First-principles data

Within B3LYP-D4/C-PCM with no outer waters, [Ta(C4H3O5)(OH)3]⁻ in aqueous solution (distorted octahedral, singlet, ligand bound by 1 alcohol O and 2 carboxyl O; ligand, in any protonation state: L-malate) is found to have a maximum harmonic frequency ω_max of 3824 cm^-1.